We ran r2SCAN+rVV10 on a metal-ferroelectric-metal stack of (111)-oriented Pca2_1 Hf₀.₅Zr₀.₅O₂ and Au(111) electrodes at zero bias (6 cation planes thick, ordered alloy, fcc Au strained to fit the film, abrupt single-domain model, polarization counted from cubic fluorite, at the interface that the polarization points away from) (remark: not checked against measurements; the electrode is strained by up to 7.2%; an electrode reconstructed) and found that its number of contacts from film Hf to electrode Au, normalized by interface area is 2.2 per nm², its shortest distance from a film hafnium atom to an electrode gold atom is 3.44 Å and its average Hf–Au contact length (Hf in the film, Au in the electrode) is 3.44 Å.
When an O atom (bonded to 2 In and 2 Zn; 3.07 Å from the defect) at interstitial H (charge -1; as H on metal; nearest metals In at 1.7 Å, Ga at 2.7 Å, Zn at 3.0 Å, Zn at 3.3 Å and Ga at 3.5 Å) in amorphous InGaZnO4 of low density (5.24 g/cm³) is calculated with r2SCAN meta-GGA (remark: not checked against measurements; a learned potential made the glass; usually not the lowest form at this charge; without the cell's charged background, about 0.2 eV higher per unit of positive charge; with the core hole its sign may differ), the initial-state O 1s binding energy relative to the average for oxygen in the defect-free film is 0.28 eV and the initial-state O 1s core-level shift (CLS) from the same atom's binding energy in the pristine structure is -0.22 eV.